Sr2CuH6 in P-3m1, no. 164 was studied in DFT-HSE06, where its computed band gap equals 0.00 eV. MgCd2SSe2 in Imm2, no. 44 was studied in HISS+SOC, where its computed band gap equals 2.52 eV. Within BEEF-vdW, Ga3BN3P in Cm, no. 8 (at 9 gigapascals) is found to have a computed band gap of 0.00 eV. WTe2F in R-3m, no. 166 was studied in DFT-HSE06, where its computed band gap equals 0.00 eV.